Crystal; System; Functional; Remark; Log10 of an upper bound on the total one-step unimolecular decomposition rate in s⁻¹ (100 °C); Log10 of an upper bound on the total one-step unimolecular decomposition rate in s⁻¹ (200 °C); Log10 of an upper bound on the total one-step unimolecular decomposition rate in s⁻¹ (300 °C); Log10 of an upper bound on the total one-step unimolecular decomposition rate in s⁻¹ (400 °C)
gaseous CH2CHCCH; at 10 Pa with 100 Pa N2 as the bath gas; unimolecular rate theory on ωB97M(2)//PBE0-D3(BJ); "the same calculation in ωB97M-V missed its lab check on main-group rates; faster routes may be missing"; -42.5; -29.9; -21.7; -15.9